DFT results

In4PAsSb2 (Pm, No. 6) | PET-OMat-S (machine-learned potential) | bulk modulus 44 GPa
iron cobalt boride (FeCoB2) (Pmn21, No. 31) | LAK | calculated band gap 0.00 eV